DFT results

Calculations on Ba5Ta2O9(O2) (C2/c) with r2SCAN meta-GGA yield a shear modulus of 39.2 GPa, a Young's modulus of 102 GPa, a Poisson ratio of 0.30, a density of 6.95 g/cm³, a hydrostatic bulk modulus of 80.8 GPa and a universal anisotropy index of 0.47. Calculations on Ag3 Li2 O6 Os1 (C2/m, no. 12) with r2SCAN meta-GGA yield a mean spins with what they induce (Os) of 0.72 μB. With r2SCAN meta-GGA, we obtain for Sr2Pd6SnP (R-3m) a mean Bader charge (Sr) of 1.46 e, a mean Bader charge (Pd) of -0.52 e, a mean Bader charge (Sn) of 0.29 e and a mean Bader charge (P) of -0.06 e. With r2SCAN meta-GGA, we obtain for B1 Mn1 Si1 (P21/m, no. 11) a largest spin moment within a sphere of 0.58 μB.